First-principles data

As measured, Si (diamond, Fd-3m) has a smallest direct gap of 3.4 eV (approximate). According to DFT (PBEsol), bct silicon (I4/mmm, no. 139) (remark: doubtful: the gap is so narrow that the bands may be crossed or inverted) has a calculated smallest direct gap of 0.303 eV.
At the B3LYP level, SrMg2Sb2 (P-3m1, no. 164) shows a calculated smallest direct gap of 2.619 eV.
According to hybrid DFT (HSE06), lithium oxide (P42/mnm, no. 136) (-1.5% [100] uniaxial strain) has a calculated smallest direct gap of 5.208 eV.
According to HISS+SOC, BiScSeTe2 (R-3m, no. 166) (remark: doubtful: the gap is so narrow that the bands may be crossed or inverted) has a calculated smallest direct gap of 0.042 eV.
At the DFT (PBEsol) level, RbPbSbCl6 (P312, no. 149) shows a calculated smallest direct gap of 2.936 eV.
According to GW (G0W0@r²SCAN), RbBiSTe (R3m, no. 160) has a calculated smallest direct gap of 2.254 eV.
At the hybrid DFT (HSE06) level, SrPb2O2Cl2 (C2/m) shows a calculated smallest direct gap of 3.489 eV.
According to GW (G0W0@r²SCAN), Rb2AuH5 (I4mm, no. 107) ((001) plane strained biaxially by +3.6%) has a calculated smallest direct gap of 3.794 eV.